{"formula": "gas-phase reaction MoCl2(OiPr)3 → MoCl(OiPr)3 + Cl", "xc": "PBE0-D3(BJ)", "bond dissociation enthalpy at 298 K [kJ/mol]": 290.3, "reaction entropy at 298 K and 1 bar [J/(mol K)]": 134}
{"formula": "gas-phase reaction Ni(CO)3(NH3) → Ni(CO)2(NH3) + CO", "xc": "CCSD(T)//PBE0-D3(BJ)", "remark": "the program warned about an electronic state", "bond dissociation enthalpy at 298 K [kJ/mol]": 120.9}